Computed values

hydroxylated m-HfO2(-111) (2.3 terminal OH nm⁻², 2.3 bridging OH nm⁻²), reaction O-H* + GeCl4 → O-GeCl3* + HCl (first ligand exchange), 1.31 nm² cell / RPBE//r2SCAN+rVV10 (remark: not checked against measurements; other bonds change too) / reaction energy after byproduct desorption, relative to the separated reactants 0.72 eV / energy change on going from infinitely separated reactants to surface-bound products, before any desorb 0.68 eV / ΔE_des (gaseous product) 0.03 eV
rhombohedral germanium telluride (GeTe) (#160), polar rhombohedral structure, in hydrostatic tension / HSE06 on r2SCAN geometries (remark: not checked against measurements; a rough estimate, from a coarse k-mesh; the functionals may not fail in the same way) / ideal hydrostatic tensile strength (estimated at the r2SCAN peak strain) 2.04 GPa
sapphire (alumina), Tc substituting for Al (Tc_Al), charge 0, spin 1, about C1 symmetry / DFT-HSE06 / N↑ − N↓ summed over all Al atoms 0.03 electrons / N↑ − N↓ summed over all O atoms 0.33 electrons / N↑ − N↓ summed over all Tc atoms 1.64 electrons
clean RuAl(110), C atom (bonded to 3 C, and to Ru of the surface) of intact adsorbed Pt(MeCp)Me3, coverage 1.00 per nm² / r2SCAN ΔSCF on r2SCAN+rVV10 geometries (remark: not checked against measurements; partly dissociated, with a bond stretched by over 18%; at best metastable, as a reacted form is lower) / core-level C 1s binding-energy shift (relative to C bonded to 3 C and Pt in gaseous Pt(MeCp)Me3, after adding the adsorbate-free surface's work function) -1.81 eV / initial-state part of the C 1s shift (relative to C bonded to 3 C and Pt in gaseous Pt(MeCp)Me3, after adding the adsorbate-free surface's work function) 0.61 eV
monoclinic ZrO2 (P21/c), Al on Zr's site next to F on O's site, charge +1, spin 1/2, on the O site with 3 Zr at a mean 2.09 Å, about C1 symmetry, nucleus: Zr with 7 O at 2.03 to 2.32 Å, 2.13 Å from the atom with the most spin / r2SCAN on HSE06 geometries (remark: a lower, rearranged state exists; the isotropic part lacks core polarization; in a test radical the isotropic part was over 25% off the all-electron value) / Zr-91 spin-dipolar hyperfine constant A_dip (A∥ = A_iso + 2A_dip) 0.62 MHz
amorphous In-Ga oxide (In:Ga = 2:1), H atom (of a hydroxyl; nearest O at 0.982 and 1.83 Å; its O has In at 2.10 Å (which has 6 O), In at 2.12 Å (6 O)) at interstitial H (charge +1; as a hydroxyl; nearest metals In at 2.5 Å, In at 2.5 Å, In at 2.6 Å, In at 2.9 Å and Ga at 3.0 Å) / LAK on r2SCAN geometries (remark: such values missed their lab check, which had only other elements; a learned potential made the glass) / ²H C_Q 0.235 MHz / electric field gradient asymmetry parameter 0.07
gas-phase ligand-exchange product complex for Co(acac)2 + SiH2Cl2 → Co(acac)Cl + SiH2ClOC(CH3)(CHC(CH3)(O)), quartet; acac: acetylacetonate / r2SCAN-D4//ωB97X-D3(BJ) (remark: not checked against measurements) / relative enthalpy ΔH at 298 K (isolated reactants taken as zero) -45.0 kJ mol⁻¹
fluorinated monoclinic ZrO2(-111), with 18.0 F per nm², reaction ZrH3* + F* + H2(g) → ZrH4* + HF(g) at a top Zr atom (originally bonded to 6 F; already out on the surface, 6.4 Å from its lattice site), in a rebuilt form of the surface, 1.33 nm² cell / HSE06-D3(BJ)//r2SCAN+rVV10 (remark: not checked against measurements; includes a rearrangement of the surface; the surface has many rebuilt forms, and lower ones may exist; the surface is metastable, as it has a lower form) / reaction energy of the ligand uptake step 1.91 eV